When a free-standing (111) film of 8 cation layers cut from polar orthorhombic (Pca21) ZrO2 (polar axis c, bare) is calculated with PBEsol on r2SCAN+rVV10 geometries (remark: not checked against measurements), the energy of the crystal that it was cut from relative to the bulk monoclinic (P21/c) phase is 52.3 meV per cation and the vacuum level at the polarization's positive face minus that at its negative face is -2.31 eV. When a free-standing (112) film of 4 cation layers cut from tetragonal (P42/nmc) HfO2 (indexed on a 3.6 × 3.6 × 5.2 Å cell, bare) is calculated with LDA on r2SCAN+rVV10 geometries (remark: not checked against measurements), the energy of the crystal that it was cut from relative to the bulk monoclinic (P21/c) phase is 114.6 meV per cation. When a freestanding (101)-oriented nonpolar Pbcn Hf0.5Zr0.5O2 thin film with a thickness of 5 cation layers (indices in the a, b, c = 4.9, 5.7, 5.2 Å setting, Hf/Zr alternating plane by plane, adsorbate-free) is calculated with r2SCAN+rVV10 (remark: not checked against measurements), the energy of the crystal that it was cut from relative to the bulk monoclinic (P21/c) phase is 131.9 meV per cation.